Calculated properties

Compound, Theory, Highest spin moment of any atom [Bohr magnetons]
double perovskite Gd2NiRuO6, PBE+U, 6.850